Formula, Symmetry, Case, Method, Result
TiNbAl6 intermetallic, C2/m, +1% biaxial strain in the (100) plane, rev-vdW-DF2, density of states N(E) averaged over approximately EF ± 0.2 eV 0.345 states/eV per atom; energy difference ΔE with respect to the unstrained lattice 2.885 meV atom⁻¹; mean in-plane stress σ∥ (positive = tensile) 2.735 GPa
CrWN2, P-6m2, -, SCAN, density of states N(E) averaged over approximately EF ± 0.2 eV 0.604 states/eV per atom; Fermi velocity averaged over the Fermi surface 2.529 10⁵ m/s; spin polarization near the Fermi level 81.73 %; highest spin moment of any atom 1.698 μ_B